{"compound": "Tl2ZnZrS4", "space_group": "C2/m", "system": "+2% biaxial strain in the (001) plane", "method": "HSE06@PBE", "theoretical lowest direct bandgap [eV]": 1.988}